## Al in Fm-3m, isolated [111] nanowire with a diameter of 2.41 nm, made, 199 atoms per repeat, 300 K, current along the wire, by projection on atomic spheres
r2SCAN meta-GGA results
remark: the k-mesh may miscount a channel
share of the ballistic conductance (on the undercoordinated atoms): 39.0 %

## HfN in Fm-3m, free-standing (110) slab, 0.64 nm thick,, 4 atomic layers, 300 K, current along [1-10], by projection on atomic spheres
r2SCAN meta-GGA results
remark: magnetic here, unlike the bulk, perhaps spuriously; functionals differ widely on its moments
share of the ballistic conductance (layer 1 from the top, Hf/N): 31.6 %
share of the ballistic conductance (layer 2 from the top, Hf/N): 18.4 %

## HfSi2 in Cmcm, free-standing (110) slab, 1.89 nm thick,, 32 atomic layers, both faces Si-terminated and cut 0.38 Å above the next Si layer, 300 K, current along [001], by projection on atomic spheres
r2SCAN meta-GGA results
share of the ballistic conductance (layer 7 from the top, Si): 1.3 %
share of the ballistic conductance (layer 8 from the top, Si): 1.1 %
share of the ballistic conductance (layer 9 from the top, Si): 1.6 %
share of the ballistic conductance (layer 10 from the top, Hf): 4.3 %
share of the ballistic conductance (layer 11 from the top, Hf): 4.3 %
share of the ballistic conductance (layer 12 from the top, Si): 0.9 %

## Al3Ti in I4/mmm, free-standing (001) slab, 3.21 nm thick,, D022 structure, 15 atomic layers, both faces Al-terminated, 300 K, current along [010], by projection on atomic spheres
r2SCAN meta-GGA results
share of the ballistic conductance (layer 1 from the top, Al): 1.3 %
share of the ballistic conductance (layer 2 from the top, Al/Ti): 10.8 %
share of the ballistic conductance (layer 3 from the top, Al): 0.9 %
share of the ballistic conductance (layer 4 from the top, Al/Ti): 13.0 %
share of the ballistic conductance (layer 5 from the top, Al): 1.4 %
share of the ballistic conductance (layer 6 from the top, Al/Ti): 13.7 %

## Cu3Al in Pmmn, isolated [010] nanowire with a diameter of 0.77 nm, made, with the a axis shorter than b, 20 atoms per repeat, as Al5Cu15, 300 K, current along the wire, by projection on atomic spheres
r2SCAN meta-GGA results
share of the ballistic conductance (on the undercoordinated atoms): 81.0 %

## CuAl2 in I4/mcm, free-standing (110) slab, 3.11 nm thick,, 29 atomic layers, both faces Al-terminated and cut 1.35 Å above the next Al layer, with 4.9 F atoms/nm² adsorbed in an ordered layer on the top face, 300 K, current along [001], by projection on atomic spheres
r2SCAN meta-GGA results
share of the ballistic conductance (layer 6 from the top, Al): 1.4 %
share of the ballistic conductance (layer 7 from the top, Cu): 7.4 %
share of the ballistic conductance (layer 8 from the top, Al): 1.5 %
share of the ballistic conductance (layer 9 from the top, Al): 3.2 %
share of the ballistic conductance (layer 10 from the top, Al): 1.5 %
share of the ballistic conductance (layer 11 from the top, Cu): 8.0 %

## Al3Ir in P6_3/mmc, free-standing (11-20) slab, 1.07 nm thick,, 5 atomic layers, 300 K, current along [1-100], by projection on atomic spheres
r2SCAN meta-GGA results
share of the ballistic conductance (layer 1 from the top, Al/Ir): 25.9 %
share of the ballistic conductance (layer 2 from the top, Al/Ir): 16.2 %
share of the ballistic conductance (layer 3 from the top, Al/Ir): 15.8 %

## Mo3Si in Pm-3n, free-standing (100) slab, 1.41 nm thick,, 11 atomic layers, both faces Mo/Si-terminated, 300 K, current along the less conductive in-plane <100> axis, by projection on atomic spheres
r2SCAN meta-GGA results
share of the ballistic conductance (layer 7 from the top, Mo/Si): 8.1 %
share of the ballistic conductance (layer 8 from the top, Mo): 4.8 %
share of the ballistic conductance (layer 9 from the top, Mo/Si): 12.8 %
share of the ballistic conductance (layer 10 from the top, Mo): 9.0 %
share of the ballistic conductance (layer 11 from the top, Mo/Si): 15.4 %